Computed values

1. MeOH adsorbed on bare β-Si3N4(10-10), non-dissociative adsorption, θ = 0.76 nm⁻²: r2SCAN+rVV10 deformation energy of the surface 0.36 eV, deformation energy of the adsorbate 0.11 eV, interaction energy of the deformed adsorbate and surface -2.38 eV, nonlocal dispersion term of the adsorption energy -0.17 eV, zero-point energy change on adsorption 0.09 eV, highest harmonic wavenumber of the adsorbate 3728 cm-1
2. N2O on bare TiN(111) (Ti termination), non-dissociative adsorption, θ = 1.08 nm⁻²: r2SCAN+rVV10 (remark: the slab's magnetism is unchecked; the slab's magnetism is probably much exaggerated; at best metastable, as a reacted form is lower in r2SCAN+rVV10) deformation energy of the surface 0.66 eV, deformation energy of the adsorbate 3.78 eV, interaction energy of the deformed adsorbate and surface -8.51 eV, nonlocal dispersion term of the adsorption energy -0.24 eV, zero-point energy change on adsorption -0.03 eV, highest harmonic wavenumber of the adsorbate 1062 cm-1
3. H2O2 on pristine hexagonal wurtzite ZnO(10-10), non-dissociative adsorption, θ = 0.75 nm⁻²: r2SCAN+rVV10 deformation energy of the surface 0.61 eV, deformation energy of the adsorbate 0.53 eV, interaction energy of the deformed adsorbate and surface -2.73 eV, nonlocal dispersion term of the adsorption energy -0.19 eV, zero-point energy change on adsorption 0.04 eV, highest harmonic wavenumber of the adsorbate 2582 cm-1
4. B2H6 adsorbed on Cl-terminated Si(111), with one Cl on each top Si atom, non-dissociative adsorption, θ = 0.87 nm⁻²: r2SCAN+rVV10 deformation energy of the surface 0.00 eV, deformation energy of the adsorbate 0.00 eV, interaction energy of the deformed adsorbate and surface -0.19 eV, nonlocal dispersion term of the adsorption energy -0.13 eV